Calculated properties

We ran DFT (LDA) on monoclinic Be$_6$TeSe$_5$ (Cm) and found that its mean distance from Se to its 4 nearest neighbours is 2.218 Å and its mean distance from Te to its 4 nearest neighbours is 2.366 Å. When orthorhombic MgCdTeSe (I2$_1$2$_1$2$_1$) is calculated with DFT-PBEsol, the mean distance from Se to its 4 nearest neighbours is 2.632 Å. When In3GaSe3S3 (P1) is calculated with DFT-PBE, the mean distance from Se to its 4 nearest neighbours is 2.747 Å. We ran DFT-PBEsol on monoclinic La$_2$SeO$_6$ (C2/c) and found that its mean distance from Se to its 4 nearest neighbours is 1.660 Å. When Mg2Ge2C2SeS (Fmm2) is calculated with DFT-r2SCAN, the mean distance from Se to its 4 nearest neighbours is 2.515 Å. When Cd4ZnSe5 (Cm) is calculated with DFT-PBEsol, the mean distance from Se to its 4 nearest neighbours is 2.593 Å. We ran DFT-PBEsol on triclinic MgCd$_2$ZnTeSe$_3$ (P1) and found that its mean distance from Se to its 4 nearest neighbours is 2.581 Å. When monoclinic Cu$_2$SeO$_5$ (C2/m) is calculated with DFT-PBE, the mean distance from Se to its 4 nearest neighbours is 1.688 Å. When monoclinic Zn$_4$Se$_2$STe (Pm) is calculated with DFT-PBEsol, the mean distance from Se to its 4 nearest neighbours is 2.456 Å and the mean distance from S to its 4 nearest neighbours is 2.372 Å. We ran DFT-PBEsol on Hg₈SeSTe₆ (Amm2) and found that its mean distance from Se to its 4 nearest neighbours is 2.677 Å. We ran DFT-PBE on AuCu2AsSe2S2 (Cmm2) and found that its mean distance from Se to its 4 nearest neighbours is 2.496 Å. We ran DFT-r2SCAN on monoclinic MgCd$_4$HgSe$_6$ (Cm) and found that its mean distance from Se to its 4 nearest neighbours is 2.649 Å. We ran DFT-r2SCAN on monoclinic HgZn$_3$TeSe$_3$ (Cm) and found that its mean distance from Se to its 4 nearest neighbours is 2.536 Å and its mean distance from Te to its 4 nearest neighbours is 2.643 Å. When Cs4H4SeS3O16 (P1) is calculated with DFT-PBEsol, the mean distance from Se to its 4 nearest neighbours is 1.673 Å.